Calculated properties

crystal	space group	case	functional	result
SnCd4Se5	No. 82	(001)-plane biaxial strain: +3%	DFT (r2SCAN)	lowest q = 0 optical phonon frequency ν_opt (minus sign if imaginary) 35.70 1/cm; average ε_∞ 7.112; isotropically averaged refractive index n(λ → ∞) 2.667
Mg2Si2PSb2As	C2	-	DFT (r2SCAN)	atomic volume 25.8 Å^3/atom
Cd2SnGeN4	No. 82	-	DFT (r2SCAN)	lowest q = 0 optical phonon frequency ν_opt (minus sign if imaginary) 110.1 1/cm
TaSi4C5	No. 156	-	PET-OMat-S (machine-learned potential)	lowest q = 0 optical phonon frequency ν_opt (minus sign if imaginary) 80.56 1/cm